Hf1 S6 Zr2 in R3̄, 2D sheet, 1-layer / r²SCAN+D3(BJ) / CBM depth below vacuum 5.20 eV
LiSr3Ru2O9 in P-3, neutral Sr vacancy (site 1 of 2), 45-atom cell, from the pure elements / DFT-r2SCAN / ΔE_f 7.38 eV
KMg2Cd2As3 in R-3m, neutral K vacancy, 32-atom cell, from the pure elements / DFT-HSE06 (remark: doubtful: it includes the strain energy of another functional's geometry) / ΔE_f 2.52 eV
Mo2 Nb1 Ti1 in Fm3̄m, (110) surface plane, 8.9 Å thick layer / DFT-PBEsol / vacuum work function 4.55 eV
Ba4 Pd2 Pt1 in I4̄2d, Au_Pt center, site fraction 1/4 / DFT-r2SCAN / cell length a 9.811 Å / lattice parameter c 9.768 Å / ⟨d⟩ from the doped site to its 8 NNs 3.459 Å / volumetric strain based on volume per atom 1.039 %
chalcopyrite CuInSe₂, W_In center, site fraction 1/10 / HSEsol / theoretical largest eigenvalue gap in the neighborhood of the Fermi level 0.329 eV / theoretical energy separation between the highest filled and lowest empty states 0.148 eV / total spin magnetic moment of the cell 1 μ_B / highest spin moment of any atom 0.643 μ_B [experiment: undoped CuInSe2 (chalcopyrite, I-42d): band gap = 1.02 eV]
scheelite-type HfGeO₄, (101) surface plane, 4.4 Å thick layer / vdW-DF3-opt1 / theoretical minimum direct energy gap 3.576 eV
Ag1 Ba4 Cu1 O8 in Cmmm / MACE-MPA-0 (machine-learned potential) / G_VRH 38.67 GPa / Young's modulus E in the Hill approximation 100.8 GPa / max. Γ phonon freq. (computed cell) 441.1 cm⁻¹ / mixing energy relative to Ba₂CuO₄ and Ba₂AgO₄ in the I4/mmm structure -0.205 meV per atom / ν (Hill average) 0.304 / longitudinal wave velocity of the polycrystalline aggregate 4.697 km/s
Cl3 Cu3 H6 O6 Y1 in P3̄m1, S_Cl center (14-fold site), site fraction 1/6 / DFT-r2SCAN (remark: not the ground state; doubtful) / highest spin moment of any atom 0.699 μ_B
Ag1 In1 Se1 Te1 in R3m, As_Te center, site fraction 1/7 / DFT-PBEsol / substitution energy 0.63 eV
Nb3 Ta10 in P1̄, (010) surface plane, 10.8 Å thick layer / DFT-HSE06 / theoretical VBM–CBM gap 0.00 eV
Au1 Co1 In1 in P3m1, (112̄0) surface plane, 8.9 Å thick layer / DFT-PBEsol / magnetic moment per atom 0.49 μ_B/atom
TaRu in Cmmm, (100) surface, 12.2 Å film / DFT-HSE06 / N(E) within ~0.2 eV of E_F 0.655 states/eV per atom
F6 Fr1 Pt1 in R3̄m, Ag_Pt center, site fraction 1/4 / DFT-PBEsol / substitution energy 3.00 eV
3R-CuGaO₂, Ru_Ga center, 14.3% Ru substitution / SCAN+rVV10 / total spin magnetic moment of the cell 1 μ_B / highest spin moment of any atom 0.827 μ_B
Au2 Mg1 Mn1 in Fm3̄m / DFT-PBEsol / C12 107.9 GPa / C44 71.73 GPa / highest spin moment of any atom 3.940 μ_B / ν (Hill average) 0.365
Cl1 Hf3 Se9 Ti1 Zr1, 2D sheet, intermediate pair / DFT-r2SCAN / vacuum work function 4.94 eV
Al2 Ni2 Sc1 in P4/nmm, (100) surface plane, 7.6 Å thick layer / vdW-DF-cx / N(E) within ~0.2 eV of E_F 0.577 states/eV per atom
Mo3S2Se4 in Cm, sheet, 2 layers / DFT-r2SCAN (remark: doubtful) / ionisation energy 4.94 eV
C1 N2 Ni1 in Cmcm, O_N center, site fraction 1/16 / DFT-r2SCAN (remark: doubtful) / total spin magnetic moment of the cell 0.038 μ_B / highest spin moment of any atom 1.513 μ_B
La4 O9 Y2 in Cm, neutral V_La center (site 1 of 4), supercell of 30 atoms / DFT-PBEsol / total spin magnetic moment of the cell 3 μ_B / highest spin moment of any atom 0.594 μ_B
thortveitite (Sc₂Si₂O₇) in C2/m, Pb_Sc center, site fraction 1/6 / vdW-DF-cx (remark: doubtful: it includes the strain energy of another functional's geometry) / substitution energy 7.67 eV
SrAuP in I-4m2, neutral P vacancy, 30-atom cell / SOGGA / N(E) within ~0.4 eV of E_F 0.251 states/eV per atom
TaNbSi in Fmmm / DFT-HSE06 (remark: doubtful: it includes the strain energy of another functional's geometry) / formation energy per atom -0.69 eV per atom